SnGe3 [R3m], (11-20) surface, 6.3 Å film, hydrogen-capped / PET-MAD-S 1.6 (machine-learned potential) / surface energy referenced to the bulk and molecular H2 0.437 J/m2
(010) monoclinic GeSi5 surface [P2/c, no. 13], 10.9 Å film, hydrogen-capped / PET-OMat-S (machine-learned potential) (remark: doubtful: the cell's symmetry or starting geometry may have kept it from a lower structure) / surface energy referenced to the bulk and molecular H2 0.434 J/m2